First-principles data

## cadmium telluride/Zn₀.₁₈₇₅Mg₀.₈₁₂₅S₀.₀₆₂₅Te₀.₉₃₇₅ heterojunction on a (001) CdTe substrate
HSE06 with spin–orbit coupling results
conduction band lineup (Zn₀.₁₈₇₅Mg₀.₈₁₂₅S₀.₀₆₂₅Te₀.₉₃₇₅ measured from CdTe): 0.760 eV
valence band lineup (CdTe measured from Zn₀.₁₈₇₅Mg₀.₈₁₂₅S₀.₀₆₂₅Te₀.₉₃₇₅): 0.455 eV
calculated band gap of CdTe: 1.27 eV
calculated band gap of Zn₀.₁₈₇₅Mg₀.₈₁₂₅S₀.₀₆₂₅Te₀.₉₃₇₅: 2.48 eV